{"formula": "bimolecular gas-phase abstraction step SiH3 + HfF4 → SiH3F + HfF3", "xc": "ωB97X-D3(BJ)", "Hirshfeld charge of Hf in the first product [e]": 0.85, "d(Si–F) of the new bond in the second product [Å]": 1.61, "Mayer bond index for the Si-F bond formed in the second product": 1.06, "Hirshfeld charge at the Si center of the second product [e]": 0.43}